DFT results

NdPr$_2$Tl$_3$Te$_6$ in C2/m; r2SCAN+rVV10; mean electron effective mass: 0.57 m_e
Ni2GeSe4 in Pnma; r²SCAN; mean electron effective mass: 2.50 m_e
CoCdBr$_4$ in C222$_1$; r2SCAN+U+rVV10; mean electron effective mass: 9.80 m_e
CdMg$_4$Se$_5$ in P3m1; r2SCAN+rVV10; mean electron effective mass: 0.28 m_e
K2Tl2OsO6 in C2/m; r²SCAN; mean electron effective mass: 0.75 m_e
TcHgO$_4$Cl in C2/m; r2SCAN+rVV10; mean electron effective mass: 3.50 m_e
MnCaKCl$_5$ in C2/c; r2SCAN+U+rVV10; mean electron effective mass: 1.30 m_e
Sr$_5$Sb$_2$OS in P4/mmm; r2SCAN+rVV10; mean electron effective mass: 0.29 m_e
Pt$_2$SrS$_4$ in P2$_1$/m; r²SCAN; mean electron effective mass: 0.77 m_e
Np$_2$Li$_3$NaSe$_6$ in C2/m; r²SCAN; mean electron effective mass: 44.00 m_e
RbSrIrH6 in F-43m; r²SCAN; mean electron effective mass: 0.70 m_e
InBaNaSe$_3$ in Cmcm; r2SCAN+rVV10; mean electron effective mass: 0.31 m_e